DFT results

Na2LaPrS4 [P2/m]
functional: r2SCAN+rVV10
E_f: -2.10 eV atom⁻¹

Ti4Bi2N [I4/mmm]
functional: r2SCAN
electronic DOS at the Fermi energy: 0.53 per eV per atom

quadruple perovskite SmCu3Mn4O12
functional: r2SCAN+U
site-projected moment m(Cu), neglecting 4f moments: -0.67 μ_B
site-projected moment m(Mn), neglecting 4f moments: 2.88 μ_B
site-projected moment m(O), neglecting 4f moments: -0.09 μ_B

Sc2Pd6B [R-3m]
functional: r2SCAN
scandium electric field gradient (Vzz): -0.45 ×10²¹ V/m²
(Vxx − Vyy)/Vzz at the Sc site: 0.00
magnitude of the Sc quadrupole coupling constant: 2.39 MHz
max. NQR freq. (Sc): 0.512 MHz
palladium electric field gradient (Vzz): -5.81 ×10²¹ V/m²
(Vxx − Vyy)/Vzz at the Pd site: 0.86

Fe3Pt4Ga [Pmmm, No. 47]
functional: r2SCAN
magnetic moment per atom: 1.35 μB per atom

PdBiSb [F-43m, No. 216]
functional: r2SCAN+rVV10
C11: 141 GPa
C12: 68.2 GPa
C44: 14.6 GPa

BaPd2Ag3 [P6/mmm]
functional: r2SCAN
interband imaginary permittivity ε″ at 0.5 eV: 9.9
interband imaginary permittivity ε″ at 0.75 eV: 15
interband imaginary permittivity ε″ at 1 eV: 33
interband imaginary permittivity ε″ at 1.25 eV: 23
interband imaginary permittivity ε″ at 1.5 eV: 17
interband imaginary permittivity ε″ at 2 eV: 9.5

HfZrCoSi2 [C2/m]
functional: r2SCAN
average Bader volume per Hf atom: 13.7 Å3
average Bader volume per Zr atom: 15.2 Å3
average Bader volume per Co atom: 13.9 Å3
average Bader volume per Si atom: 17.9 Å3

CuC5O2N2H3Br [Pmc21, No. 26]
functional: r2SCAN+rVV10
average Bader volume per Cu atom: 10.6 Å3
average Bader volume per C atom: 8.2 Å3
average Bader volume per O atom: 16.7 Å3
average Bader volume per N atom: 13.0 Å3
average Bader volume per H atom: 5.4 Å3
average Bader volume per Br atom: 36.1 Å3

C12H6F6N2O [C2/c]
functional: r2SCAN+rVV10
oxygen electric field gradient (Vzz): 17.5 ×10²¹ V/m²
(Vxx − Vyy)/Vzz at the O site: 0.67
magnitude of the O quadrupole coupling constant: 10.8 MHz
max. NQR freq. (O): 3.03 MHz
nitrogen electric field gradient (Vzz): -9.16 ×10²¹ V/m²
(Vxx − Vyy)/Vzz at the N site: 0.12

Mg2Ir5Si3 [Cmc21, No. 36]
functional: r2SCAN
computed fundamental gap including spin–orbit effects: 0.00 eV

Co2ZnGa2 [P4/mbm, No. 127]
functional: r2SCAN
remark: metallic, and in good metals electrons carry most of the heat
ratio of bulk to shear moduli (K/G): 2.26
vl: 5.26 km s⁻¹
sound velocity vT (shear mode): 2.78 km s⁻¹
Debye-averaged speed of sound: 3.10 km s⁻¹
θD: 394 K
minimum lattice thermal conductivity κ_min: 1.1 W/m·K